r²SCAN run on BAs (F-43m), interstitial Be at the B core of the 90° Shockley partial, Burgers vector 1/6⟨112⟩, line along ⟨110⟩, glide plane (111), core structure: glide set, with the double-period reconstruction, one defect per 13.5 Å of line finished: shortest interatomic distance to Be at the core in charge state +2 = 1.98 Å, net atomic charge of Be at the dislocation core from Löwdin population analysis, charge state +2 = 1.55 e, separation between the most favourable binding site and the centre of the dislocation core in charge state +2 = 1.0 Å, Voronoi excess volume, before segregation, of its most favourable core site at charge +2 = -0.8 %